DFT results

compound	symmetry	case	method	remark	result
TaPt2	Cmcm	+3% shear strain between [001] and [100]	HSE06	-	lowest optical phonon at the zone centre (negative if imaginary) 49.08 cm⁻¹
cubic Al$_4$AsBi$_3$	P$\bar{4}$3m, #215	-	r2SCAN	-	lowest optical phonon at the zone centre (negative if imaginary) 50.61 cm⁻¹
tetragonal Mg$_3$ZrPd$_4$	P4/mmm, #123	-	PET-OMat-S (machine-learned potential)	-	lowest optical phonon at the zone centre (negative if imaginary) 62.51 cm⁻¹
trigonal Cd$_2$OS	P3m1, #156	1.5 GPa	r2SCAN	-	lowest optical phonon at the zone centre (negative if imaginary) 38.68 cm⁻¹
tetragonal Na$_2$SrMgBi$_2$	P$\bar{4}$m2, #115	-	MACE-MPA-0 (machine-learned potential)	-	lowest optical phonon at the zone centre (negative if imaginary) 40.62 cm⁻¹
BaYPd2Ga2	P-3m1	-	PBEsol	-	lowest optical phonon at the zone centre (negative if imaginary) 55.10 cm⁻¹; resistivity from phonons at 300 K (in the basal plane) 32.19 μΩ cm; resistivity from phonons at 300 K (along c) 82.48 μΩ cm; electron-phonon coupling constant λ 0.569; electrons' mean free path at 300 K 3.808 nm
tetragonal RhGa$_2$	I4/mcm, #140	-	HSE06	doubtful	lowest optical phonon at the zone centre (negative if imaginary) 107.2 cm⁻¹
trigonal Mg$_3$Sn$_3$S$_2$Se$_4$	P$\bar{3}$m1, #164	-	PET-OMAD-S (machine-learned potential)	-	lowest optical phonon at the zone centre (negative if imaginary) 43.23 cm⁻¹
tetragonal Fe$_4$HfSi$_3$	P4/mmm, #123	(001) in-plane biaxial strain of -2%	PBEsol	-	lowest optical phonon at the zone centre (negative if imaginary) 176.9 cm⁻¹
tetragonal Ti$_4$Fe	I4/m, #87	-	r2SCAN	-	lowest optical phonon at the zone centre (negative if imaginary) 81.40 cm⁻¹
tetragonal Ca$_4$AuCu	I422, #97	(001) in-plane biaxial strain of -2%	PBEsol	-	lowest optical phonon at the zone centre (negative if imaginary) -34.34 cm⁻¹
rhombohedral zinc sulphide (ZnS)	R3m, #160	-	Stillinger-Weber (force field)	-	lowest optical phonon at the zone centre (negative if imaginary) 56.73 cm⁻¹
B1 magnesium selenide	-	[111] axis strained by -3%, remaining dimensions unchanged	HSE06	-	lowest optical phonon at the zone centre (negative if imaginary) 199.5 cm⁻¹
Pt5In	P-62m	+1.6% biaxial strain in the (0001) plane	HSE06	-	lowest optical phonon at the zone centre (negative if imaginary) 63.78 cm⁻¹
CdHgS2	Pmc21	-	PBEsol	-	lowest optical phonon at the zone centre (negative if imaginary) 24.38 cm⁻¹
YZrNi4Al2	P-6m2	-	PBEsol	-	lowest optical phonon at the zone centre (negative if imaginary) 108.4 cm⁻¹; resistivity from phonons at 300 K (in the basal plane) 19.09 μΩ cm; resistivity from phonons at 300 K (along c) 41.93 μΩ cm; electron-phonon coupling constant λ 0.336; electrons' mean free path at 300 K 5.197 nm
Zr3C2As	P63/mmc	-	PET-OMat-S (machine-learned potential)	-	lowest optical phonon at the zone centre (negative if imaginary) 73.77 cm⁻¹
rhombohedral CaYSeS	R3m, #160	+3.6% [0001]/[1$\bar{1}$00] shear strain	MACE-MPA-0 (machine-learned potential)	-	lowest optical phonon at the zone centre (negative if imaginary) 123.5 cm⁻¹
hexagonal AsTeBr	P6$_3$mc, #186	-	PET-OMat-S+D3(BJ) (machine-learned potential)	-	lowest optical phonon at the zone centre (negative if imaginary) 23.50 cm⁻¹; mean lattice thermal conductivity at 300 K 2.782 W/(m K); lattice thermal conductivity across the c axis at 300 K 3.821 W/(m K); lattice thermal conductivity along the c axis at 300 K 0.705 W/(m K); mean lattice thermal conductivity at 300 K with a single isotope of each element 2.806 W/(m K)
WMoSiGe3	Amm2	-	PET-OMat-S (machine-learned potential)	-	lowest optical phonon at the zone centre (negative if imaginary) 134.2 cm⁻¹
V5Pt	Cmmm	on the lattice of V5Ni	SevenNet-0 (machine-learned potential)	-	lowest optical phonon at the zone centre (negative if imaginary) 39.34 cm⁻¹
hexagonal Mo$_6$As$_5$P	P$\bar{6}$2m, #189	-	PBEsol	-	lowest optical phonon at the zone centre (negative if imaginary) 132.8 cm⁻¹
ZrVSe4	C2/m	-	r²SCAN+rVV10	-	lowest optical phonon at the zone centre (negative if imaginary) 82.80 cm⁻¹
ZnLa2	P4/mmm	-	PBEsol	-	lowest optical phonon at the zone centre (negative if imaginary) 46.30 cm⁻¹